Simulation summary

crystal	symmetry	case	theory	remark	ΔE_f [eV]
silver(II) oxide	P4_2/mmc	Vac_Ag^0 defect, O-rich limit, 32-atom supercell	MACE-MPA-0 (machine-learned potential)	-	0.6
Ga2AlSb3 (gallium aluminum antimonide)	P3m1	Vac_Al^0 defect (site 1 of 2), 36-atom cell, chemical potentials of the pure elements	DFT (PBEsol)	doubtful	2.0